[a mean-field microkinetic model on r2SCAN+rVV10//rev-vdW-DF2 (worse than guessing on published processes)] thermal atomic layer deposition of rhodium on Rh(111) from cyclopentadienylbis(ethylene)rhodium(I) with N2O as the co-reactant, doses: 10 Pa for 2 s then 100 Pa for 10 s, with 5 s purges (remark: this model missed its lab check; the model has no sink for the precursor's carbon, so any that stays limits growth; no sign that the precursor is stable; the slab's lower magnetic state isn't used): T_max of the ALD window (temperature scan from 50 to 400 °C) = 400 °C
[a mean-field microkinetic model on optB88-vdW//rev-vdW-DF2 (worse than guessing on published processes)] IrH(CO)4/O3 thermal ALD process for Ir on Ir(111), doses: 10 Pa for 2 s then 100 Pa for 10 s, with 5 s purges (remark: this model missed its lab check; the model has no sink for the precursor's carbon, so any that stays limits growth; no sign that the precursor is stable; saturation is unsure, as dense layers rebuild the surface): T_max of the ALD window (temperature scan from 50 to 400 °C) = 75 °C